Computed values

## cubic CoSi2 in Fm-3m, #225, V_Co–O complex, O neighboring 2 Si, incl. Co vacancy formation, μ_O from H2O with H2 as product, μ_Co from pure Co
PBEsol on rescaled r2SCAN geometries results
remark: not checked against measurements
solution energy (without zero-point energy): 2.79 eV
solution energy (with zero-point energy from r2SCAN): 2.57 eV

## the reaction N2H4* → 2 NH2* on Mo(321) precovered with 9.0 CO per nm², 1.11 nm² cell
harmonic transition-state theory on RPBE//rev-vdW-DF2 results
remark: the layer has a lower arrangement that the search missed; counts from the reactant's rearranged layer; the search may have missed a lower arrangement of the layer; any barrier to entering the layer is left out
log10 of the reaction probability per collision from the gas (300 °C, if the layer doesn't block it): 0.0

## cubic C in Fd-3m, #227, Tc_C, charge state 0, S = 1/2, approximately D_2d symmetry
PBEsol on HSE06 geometries results
net spin on all the C atoms: 0.28 electrons
net spin on all the Tc atoms: 0.72 electrons

## H3O⁺-mediated Ge–O bond hydrolysis in Ge(OH)–OGeOH (GeO cluster model) in aqueous solution, 3 additional explicit water molecules, 1 M etchant, associative mechanism
ωB97M-V/SMD//B3LYP-D4 results
remark: this method missed its lab check
Gibbs energy barrier at 25 °C (largest rise from the reactants or any minimum reached first): 29.4 kJ/mol
log10 of the Eyring rate per bond in s⁻¹ (25 °C, 1 mol/L of etchant): 7.6
log10 of the second-order Eyring rate constant per bond in L mol⁻¹ s⁻¹ (25 °C, dilute limit): 7.6

## orthorhombic HfO2 in Pca21, #29, Si_Hf–O_i complex, charge -2, at a 3-fold site of O, C1 symmetry, local vibrational mode: the 2nd highest of 3 found about its light atoms, mostly of atoms other than the defect's Si and O
RPBE at r2SCAN's lattice results
remark: its lab check passed, but had no case like this; may lie within the host's longitudinal optical band
harmonic wavenumber: 819 cm-1

## a-In-Ga-O (cation ratio In:Ga = 2:1), In atom (bonded to 5 O; to 6 O without the defect; 2.66 Å from the defect) at an O vacancy (charge +2; the missing O was bonded to 4 In; nearest metals In at 2.3 Å, In at 2.3 Å, In at 2.5 Å, In at 2.7 Å and Ga at 3.8 Å)
LAK on r2SCAN geometries results
remark: such values missed their lab check, which had only other elements; a learned potential made the glass
quadrupole coupling C_Q of ¹¹⁵In: 391 MHz

## gas-phase dissociative ionization e⁻ + SbMe2(OSiMe3) → SbMe(OSiMe3) + CH3⁺ + 2 e⁻
PBE0-D3(BJ)//ωB97X-D3(BJ) results
remark: not checked against measurements
thermochemical threshold energy at 0 K: 12.47 eV

## amorphous Al2O3 with 7.2 OH per nm², C atom (in a molecule with no bond to the surface; bonded to 3 C and Ru; one of 3 alike) of intact adsorbed (2,4-dimethylpentadienyl)(ethylcyclopentadienyl)ruthenium, coverage 0.90 per nm²
r2SCAN on r2SCAN+rVV10 geometries results
remark: one small patch, and a learned potential made the glass; the surface is metastable, as it has a lower form
Bader charge of C (ground state): -0.12 e
Bader charge of C (with the core hole, counting its charge): -1.18 e
adsorbate's gain of Bader electrons with the core hole (which overstates the charge transfer): 0.06
range of the initial-state C 1s shifts over the like atoms (highest less lowest): 0.24 eV

## Si–O bond-breaking reaction in aqueous H2F3⁻ etching of SiGe oxide, modeled by the Si(OH)3-OGe(OH)3 cluster, 3 additional explicit water molecules, 1 M etchant, associative mechanism
LC-ωPBE-D3(BJ)/SMD//B3LYP-D4 results
remark: this method missed its lab check; in ωB97M-V/SMD it lies below a neighboring minimum, so is no barrier from that side
Gibbs energy of the second transition state relative to the separated reactants (H transfer, 25 °C): 23.0 kJ/mol
Gibbs energy of the third transition state relative to the separated reactants (Si-O breaks and H transfer, 25 °C): 27.2 kJ/mol

## clean rutile SnO2(110), ordered monolayer of the thiol C10H5F17S (R-SH → RS* + H*, R = 1H,1H,2H,2H-perfluorodecyl, H* on a surface anion), areal density 3.11 nm⁻², 2-molecule supercell
rev-vdW-DF2 results
remark: not checked against measurements; sensitive to the slab's thickness
reaction energy per molecule (from the uncoated surface and the gas, negative if favourable): -2.46 eV
reaction energy per area (from the uncoated surface and the gas, negative if favourable): -7.6 eV/nm²

## cubic Mo3Si in Pm-3n, #223, Sn diffusion via vacancies, substituting for Mo, as a complex with a vacant Mo site
RPBE on r2SCAN geometries results
remark: the same calculation in r2SCAN missed its lab check; an upper bound
activation energy of diffusion at a fixed vacancy concentration: 1.68 eV

## a-In-Zn-O (cation ratio In:Zn = 1:5), O atom (of a hydroxyl; neighbours Zn at 1.99 Å (which has 4 O), Zn at 2.15 Å (4 O), Zn at 2.18 Å (5 O); H at 0.997 Å; 1.0 Å from the defect) at interstitial H (charge +1; as a hydroxyl; nearest metals Zn at 2.2 Å, Zn at 2.4 Å, Zn at 2.6 Å, Zn at 2.7 Å and In at 2.8 Å)
LAK with a full core hole on r2SCAN geometries results
remark: such values missed their lab check; a learned potential made the glass
shift of the onset of the O K-edge absorption (relative to the same atom without the defect): 2.19 eV
shift of the centroid of the O K-edge absorption (relative to the same atom without the defect): 0.78 eV

## amorphous Ga-Zn oxide (Ga:Zn = 1:5), Zn atom (with a share of the trapped electrons; neighbours O at 1.97, 1.98 and 2.16 Å; nearest metal Zn at 2.48 Å; 1.66 Å from the defect) at an O vacancy holding one H (charge -1; as H on metal; the missing O was bonded to 4 Zn; nearest metals Zn at 1.6 Å, Zn at 1.7 Å, Zn at 1.7 Å, Zn at 2.2 Å and Zn at 3.5 Å)
r2SCAN results
remark: not checked against measurements; a learned potential made the glass; metals trap two of the electrons, and in HSE06 such forms are almost never as stable as charge +1; without the cell's charged background, about 0.2 eV higher per unit of positive charge; with the core hole its sign may differ
initial-state Zn 1s binding-energy shift (relative to its element's mean in the defect-free film): 0.77 eV
initial-state Zn 1s binding-energy shift (relative to the same atom without the defect): 0.95 eV

## hydroxylated anatase TiO2(001) at a terminal OH coverage of 4.7 nm⁻², surface O atom (bonded to Ti, and to Ti of the adsorbate; 0.1 Å below the adsorbate-free surface's top heavy atom) beside the adsorbed product of the step O-TiI3* + H2O → O-TiI2(OH)* + HI (earlier: TiI4 binds at O-H and loses I as HI), at a coverage of 0.78/nm²
r2SCAN on r2SCAN+rVV10 geometries results
remark: the real surface's full reconstruction is left out; the product may have lower forms
Bader charge of O (ground state): -1.07 e
Bader charge of O (with the core hole, counting its charge): -0.69 e

## α-cristobalite SiO2(101) with 4.9 single silanols per nm², Si atom (in C2H7O3Si; bonded to O and 2 C, and to O of the surface) of the adsorbed product of the step O-SiHMe2* + O3 → O-SiMe2(OOOH)* (earlier: SiH2Me2 binds at O-H and loses H as H2), coverage 0.61 per nm²
r2SCAN ΔSCF on r2SCAN+rVV10 geometries results
remark: its lab check passed, but had no case like this; the product may have lower forms
core-level Si 2p3/2 binding energy (from the vacuum level of the adsorbate-free surface, calibrated to one measured line): 107.15 eV
core-level Si 2p3/2 binding-energy shift (relative to the substrate's own line): -1.49 eV
initial-state part of the Si 2p3/2 shift (relative to the substrate's own line): -1.31 eV
final-state (screening) part of the Si 2p3/2 shift (relative to the substrate's own line): -0.18 eV

## baddeleyite (ZrO2), Cr_Zr, charge -2, spin 2, about C1 symmetry, nucleus: Zr with 7 O at 2.05 to 2.32 Å, 3.52 Å from the atom with the most spin
HSE06 results
remark: hardly checked against measurements for such a metal; the isotropic part is numerically unsure by about 3 MHz; the isotropic part lacks core polarization
principal ⁹¹Zr hyperfine value (smallest in size): -0.70 MHz
principal ⁹¹Zr hyperfine value (middle in size): -0.79 MHz
principal ⁹¹Zr hyperfine value (largest in size): -1.28 MHz

## clean (110) face of AlAs, neutral Ga atom on Al's site, surface supercell of 1.36 nm²
r2SCAN+rVV10 results
remark: this method missed its lab check
segregation energy from the sixth atomic layer to the top atomic layer (negative if favourable): -0.20 eV
segregation energy from the sixth atomic layer to the second atomic layer (negative if favourable): 0.03 eV
segregation energy from the sixth atomic layer to the third atomic layer (negative if favourable): -0.01 eV
segregation energy from the sixth atomic layer to the fourth atomic layer (negative if favourable): 0.00 eV

## SiO2/4H-SiC (polar faces), C atom (bonded to 1 H at 1.08 Å and 3 Si at 1.89 to 2.13 Å; 3.1 Å from the defect's centre; 0.5 Å into the amorphous SiO2 from the interface at the Si face (0001) of 4H-SiC) at interstitial H (charge -1; 0.6 Å into the amorphous SiO2 from the interface at the Si face (0001) of 4H-SiC) in a stack
PBEsol ΔSCF on HSE06 geometries results
remark: atoms' shifts narrowly missed their lab check; one small model of the interface; atoms move off their sites; includes this model's interface dipole
core-level C 1s binding-energy shift (relative to the mean line inside the 4H-SiC without the defect): -1.31 eV
initial-state part of the C 1s shift (relative to the mean line inside the 4H-SiC without the defect): -1.22 eV
final-state (screening) part of the C 1s shift (relative to the mean line inside the 4H-SiC without the defect): -0.09 eV

## a-In–Ga–Zn–O with cation ratio In:Ga:Zn = 5:1:3, O atom (bonded to 3 In and 1 Zn; 2.38 Å from the defect) at interstitial H (charge -1; as a hydroxyl; nearest metals Zn at 2.6 Å, Zn at 2.6 Å, In at 2.6 Å, In at 2.6 Å and Ga at 2.7 Å)
HSE06 on r2SCAN geometries results
remark: such values missed their lab check; a learned potential made the glass; metals trap two of the electrons, and in HSE06 such forms are almost never as stable as charge +1; includes a lasting rearrangement of the glass
quadrupole coupling C_Q of ¹⁷O: -2.13 MHz

## a-In–Ga–Zn–O with cation ratio In:Ga:Zn = 3:1:1, Ga atom (with a share of the trapped electrons; neighbours O at 1.83, 1.86 and 1.86 Å; nearest metal In at 2.76 Å; 1.73 Å from the defect) at an O vacancy (charge 0; the missing O was bonded to 2 In and 1 Ga; nearest metals In at 1.6 Å, Ga at 1.7 Å, In at 2.2 Å, In at 3.1 Å and Zn at 3.5 Å)
r2SCAN ΔSCF results
remark: not checked against measurements; a learned potential made the glass
core-level Ga 2p binding-energy shift (relative to its element's mean in the defect-free film): -0.37 eV

## trigonal V2N in P-31m, #162, C_i, CH4 and H2 partial pressures of 1 bar each, compound formation neglected
r2SCAN results
remark: not checked against measurements; the lowest interstitial has a host atom off its site, which may take a high barrier to reach; in the undisturbed crystal it would dissolve less, bind to vacancies more strongly and perhaps move faster; beyond the dilute limit, so only a formal value
log10 of the solubility in C atoms per host atom (400 °C): -1.4
log10 of the solubility in C atoms per host atom (800 °C): 1.3

## tetragonal HfSiO4 in I41/amd, #141, B_Si–N_O complex, ground-state configuration in each charge state
DD-r2SCAN results
remark: the pair may not be bound; not checked against measurements
lowest principal value of the elastic dipole (positive if it expands the crystal) (charge -2, Fermi level at the valence band top): -4.2 eV
middle principal value of the elastic dipole (positive if it expands the crystal) (charge -2, Fermi level at the valence band top): -3.0 eV
highest principal value of the elastic dipole (positive if it expands the crystal) (charge -2, Fermi level at the valence band top): -1.8 eV

## single adsorbed Co atom on Co(0001) surface-alloyed with Sb to 25% of the top layer
RPBE results
remark: the same calculation in r2SCAN+rVV10 missed its lab check on metal adatoms; the added element's arrangement is assumed; one such structure, met by chance
adsorption energy from the free atom, once it has entered or rearranged the surface: -4.368 eV

## (110) facet of CuCl, ligand transfer Cl* + BBr3 → Br* + BClBr2, which hands Br to a top Cu atom (originally bonded to 3 Cl), cell area 1.60 nm²
ωB97M-V//r2SCAN+rVV10 results
remark: r2SCAN+rVV10 missed its lab check on barriers; the whole slab distorted, so it may not be the real surface
activation barrier (from the adsorbed state): 0.78 eV
transition-state energy (relative to the separated reactants): 0.16 eV
reverse barrier (from an intermediate): 0.04 eV

## monoclinic Ga2O3, Ca_Ga–F_O complex, charge +1, spin 1/2, on the O site with 3 Ga at a mean 1.91 Å and the Ga site with 6 O at a mean 2.00 Å, about C1 symmetry, nucleus: O with 3 Ga at 1.84 to 1.97 Å, 2.79 Å from the atom with the most spin
HSE06 results
principal ¹⁷O hyperfine value (smallest in size): -2.17 MHz
principal ¹⁷O hyperfine value (middle in size): -2.44 MHz
principal ¹⁷O hyperfine value (largest in size): -36.5 MHz
core-polarization part of the isotropic ¹⁷O hyperfine coupling: 9.47 MHz

## lanthanum- and titanium-doped Pca2_1 Hf0.5Zr0.5O2 with the two dopants on 12.5% and 6.25% of the cation sites respectively and 3.12% of the O sites vacant for charge compensation, unstressed, one Hf13Zr13La4Ti2O62 special quasi-random structure, single-domain, long axis labelled 1, positive 3 along the polarization relative to the fluorite parent phase
r2SCAN+rVV10 results
remark: not checked against measurements; functionals disagree widely
piezoelectric constant d33: -0.1 pm/V
piezoelectric constant d33,f of a clamped film (along c): -0.17 pm/V

## Si(110), with one H on each top Si atom, etch step Br2(g) → Br (held as an anion, near the surface but with no covalent bond to it) + Br (on a further Si and its neighbour Si), with the surface's Si-Si parted (the first reaction of Br2 near the Si-Si chain bond of (*Si)(*SiH)2SiBr), 1.25 nm² cell
HSE06-D3(BJ)//r2SCAN+rVV10 results
remark: its k-points omit Γ, so the gap may be too wide
computed gap of the thin slab with its surface states (before the step): 2.51 eV
highest occupied level of the slab (before the step, relative to vacuum): -5.71 eV
lowest unoccupied level of the slab (before the step, relative to vacuum): -3.20 eV
computed gap of the thin slab with its surface states (at the transition state): 2.03 eV
computed gap of the thin slab with its surface states (with the products adsorbed): 1.94 eV

## bare NiSi(010), in the setting Pnma, whose b is the shortest axis, recoil ejection of Si from the surface, kick along the outward normal to the Si atom, which has 4 Si-Ni and 1 Si-Si bonds to the surface and lies 0.01 Å below the highest atom, 1.13 nm² cell at 0 K, one trajectory after a recoil of 7.208 eV
r2SCAN molecular dynamics results
gain in potential energy (at 7.75 fs): 0.49 eV
gain in potential energy (at 15.96 fs): 1.50 eV
gain in potential energy (at 23.47 fs): 2.52 eV
gain in potential energy (at 33.77 fs): 3.68 eV
gain in potential energy (at 45.98 fs): 4.55 eV
gain in potential energy (at 60.39 fs): 5.12 eV

## bare Cu(100), C atom (in C2H6Al; bonded to 3 H and Al, and to Cu of the surface) of the adsorbed product of the step AlMe3 → AlMe2* + Me*, coverage 0.99 per nm²
RPBE ΔSCF on r2SCAN+rVV10 geometries results
remark: not checked against measurements; the product may have lower forms
core-level C 1s binding-energy shift (relative to C bonded to 3 H and Al in gaseous AlMe3, after adding the adsorbate-free surface's work function): -1.65 eV

## GaN:P (P63mc, [P] = 1.2×10²¹ cm⁻³, 2.78% of N sites), non-SOC calculation, ordered array of neutral impurities, host at its undoped r2SCAN lattice constants
r2SCAN results
remark: the same calculation in HSE06 missed its lab check
computed change in the band gap on doping (between the host-like band edges): -0.244 eV

## an intermediate of the gas-phase reaction RuCp2 + Si(NH2)(OSiH3)3 → Ru(NH2)Cp + Si(OSiH3)3(cyclo[CHCHCHCHCH]), singlet, with both the old and the new bonds; second reactant: a molecular model of an amino group on oxide; surface modeled: silicon oxynitride
PW6B95-D3(BJ)//ωB97X-D3(BJ) results
remark: not checked against measurements
enthalpy at 298 K relative to the separated reactants: 170.8 kJ/mol

## a-In-Zn-O (cation ratio In:Zn = 2:1), Zn atom (bonded to 4 O; 3.49 Å from the defect) at interstitial H (charge -1; as a hydroxyl; nearest metals Zn at 2.5 Å, Zn at 2.7 Å, In at 2.7 Å, In at 3.0 Å and In at 3.0 Å)
LAK on r2SCAN geometries results
remark: such values missed their lab check; a learned potential made the glass; the structure isn't a minimum in HSE06; it may ionize in a larger cell; metals trap two of the electrons, and in HSE06 such forms are almost never as stable as charge +1; includes a lasting rearrangement of the glass
quadrupole coupling C_Q of ⁶⁷Zn: -23.4 MHz